Within GGA-PBEsol, InZn2AgO4 (No. 121) is found to have a lowest optical-branch frequency at the BZ center (negative for an imaginary mode) of 36.55 cm⁻¹. SnMg4Se2Te3 (No. 160) (+1% isotropic strain within the (0001) plane) was studied in r²SCAN, where its strain perpendicular to the (0001) plane equals -0.687 %. InMoCa2N (No. 123) was studied in GGA-PBEsol (remark: without LO-TO splitting), where its highest optical phonon frequency at Γ equals 518 cm⁻¹. AlLi2BSe4 (No. 82) was studied in r²SCAN (remark: without LO-TO splitting), where its highest optical phonon frequency at Γ equals 556 cm⁻¹.